Calculated properties

DD-RSH-CAM run on HfZrO4 (Cmmm), Ga on Zr's site (remark: this method missed its lab check) finished: transition level above valence band (+3/-1) = 1.72 eV, transition level below conduction band (+3/-1) = 4.74 eV
rev-vdW-DF2 run on CNH adsorbed on Si-terminated hexagonal MoSi2(10-11) (remark: this method missed its lab check) finished: formation energy (against CH4(g), NH3(g) and H2(g)) = 1.48 eV
PBEsol run on a single Ti adatom at an A step (with a square microfacet) of Ru(0001) (remark: the same calculation in r2SCAN+rVV10 missed its lab check on metal adatoms) finished: adsorption energy at the step's foot, from the free atom (negative if bound) = -7.501 eV
r²SCAN+rVV10 run on otherwise H-capped (2×2) GaN(0001) bearing adatoms of nitrogen, reaction Cl* → Cl(g) (desorption of a radical) at a surface Ga atom, 1.05 nm² slab cell finished: length of the Ga-Cl bond before it breaks = 2.23 Å
HSE06 run on MgO (Fm-3m), vacancy of O next to a vacancy of O, in its lowest form at each charge (remark: the supercell may bias an open shell's anisotropy; not checked against measurements) finished: transition level above the valence band top at a hydrostatic volume change of -1.5% (+1/0) = 4.028 eV, transition level above the valence band top at a hydrostatic volume change of +1.5% (+1/0) = 4.039 eV, transition level above the valence band top at -2% biaxial strain in the (001) plane in the most favourable orientation (+1/0) = 3.985 eV, transition level above the valence band top at +2% biaxial strain in the (001) plane in the most favourable orientation (+1/0) = 4.016 eV, transition level above the valence band top at -1% strain under uniaxial stress along [110] in the most favourable orientation (+1/0) = 4.009 eV, transition level above the valence band top at +1% strain under uniaxial stress along [110] in the most favourable orientation (+1/0) = 3.992 eV
r²SCAN run on amorphous In-Ga-Zn oxide (In:Ga:Zn = 1:2:1), O atom (neighbours Zn at 1.86 Å (which has 3 O), Ga at 1.94 Å (6 O), Zn at 1.97 Å (4 O); 2.3 Å from the defect) at interstitial H (charge 0; as H on metal; nearest metals Zn at 1.7 Å, Zn at 2.6 Å, Ga at 2.9 Å, Ga at 3.2 Å and Zn at 3.3 Å) (remark: a learned potential made the glass; the structure isn't a minimum in HSE06; this form is never the stable one in HSE06) finished: net s spin on the atom (in its PAW sphere) = 0.007 electrons, net p spin on the atom (in its PAW sphere) = 0.217 electrons
CCSD(T)//ωB97X-D3(BJ) run on Br⁻ + RhCl⁺ ion-pair channel of gas-phase RhClBr under electron impact (remark: not checked against measurements) finished: thermochemical threshold energy at 0 K = 8.33 eV
r²SCAN+rVV10 run on bare W(110), reaction HfCp(OMe)3 → Hf(C5H5)(OMe)2* + OMe* (HfCp(OMe)3 = (cyclopentadienyl)trimethoxohafnium), 1.13 nm² cell (remark: this method missed its lab check on barriers) finished: activation barrier (from the adsorbed state) = 0.55 eV, transition-state energy (relative to the separated reactants) = -3.31 eV
a collision-limit estimate on ωB97M-V//PBE0-D3(BJ) with Lindemann falloff run on gas-phase reaction Al(dmap)Cl2 → Al(CH3NCH2CH(CH3)O)Cl2 + CH3, dmap: 1-dimethylamino-2-propoxide (remark: not checked against measurements) finished: log10 of an upper bound on the rate constant in s⁻¹ (300 °C, in 100 Pa of N2) = -10.6
HISS run on sapphire (Al2O3), oxygen self-interstitial, M_tot = 2 μ_B at q = +2, M_tot = 1 μ_B at q = +1 (remark: the same atoms are lower as another defect; the spin is unsure; from an extrapolated curve; such barriers missed their lab check, and real ones can be far lower) finished: Marcus capture barrier (hole capture at charge +1) = 0.22 eV
r²SCAN+rVV10 run on amorphous SiO2 with 4.1 OH/nm², reaction Ru(PhEt)(Et-chd) → Ru(PhEt)* + Et-chd (Ru(PhEt)(Et-chd) = (1-ethyl-1,4-cyclohexadiene)(ethylbenzene)ruthenium) at a full inhibitor layer of bis(dimethylamino)dimethylsilane (bound by SiMe2(NMe2)2 + H* → SiC4H12N* + C2H7N; 2.1 per nm²), less one molecule per cell,, lateral cell area: 1.45 nm² (remark: not checked against measurements; from a constrained structure, not a true saddle; one patch of a glass that a learned potential made; the constraint may raise the top; the products lie above the transition state; the reference layer relaxed to a lower form; the slab has a lower form) finished: transition-state energy (relative to the separated reactants) = 2.21 eV, shift of the transition-state energy by the inhibitor (inhibited less uninhibited surface, each at its best site) = 1.90 eV
r²SCAN + T-matrix and Boltzmann transport run on wurtzite InN (P63mc), Sn on In's site, charge +1, no free-carrier scattering, 1e20 defects/cm³, averaged over directions (remark: this method missed its lab check on dopants that give free carriers; the defect's scattering is probably a little low) finished: lattice thermal conductivity at 300 K (with only the defect's force-constant change) = 95.7 W/(m K)
r²SCAN run on the (41-53) twin boundary in WC-type WC (remark: not checked against measurements) finished: grain boundary energy = 4.048 J/m², excess volume per area = 0.22 Å
HSE06 ΔSCF on r²SCAN+rVV10 geometries run on bare (110) face of InP finished: core-level P 2p3/2 binding energy (interior line, about 4 Å deep, from the vacuum level, calibrated to one measured line) = 133.34 eV
RPBE//rev-vdW-DF2 run on the reaction CH3CH2OH* → CH3CH2O* + H* on Ir(111) finished: activation barrier from the adsorbed reactant = 0.74 eV, energy of the transition state relative to the gas-phase reactant = 0.78 eV
r²SCAN ΔSCF on r²SCAN+rVV10 geometries run on Si(111) with CH3 chemisorbed on all top-layer Si atoms, one per atom, surface Si atom (bonded to 3 Si, and to O of the adsorbate; 2.7 Å below the adsorbate-free surface's top heavy atom) beside reacted H2O2 (split into H2O (with no bond to the surface) and O (on Si)), θ = 0.87 nm⁻² (remark: other products may be lower) finished: core-level Si 2p3/2 binding energy (from the vacuum level of the adsorbate-free surface, calibrated to one measured line) = 103.60 eV, core-level Si 2p3/2 binding-energy shift (relative to the substrate's own line) = 0.55 eV, initial-state part of the Si 2p3/2 shift (relative to the substrate's own line) = 0.19 eV, final-state (screening) part of the Si 2p3/2 shift (relative to the substrate's own line) = 0.36 eV